Computed values

Formula & Symmetry & System & Theory & Density of states within about 0.4 eV of the Fermi level [states/eV per atom] \\
\hline
PtBr$_{2}$ & Pa$\bar{3}$, cubic & at the lattice parameters of PdBr$_{2}$ & HSE06 & 0.419 \\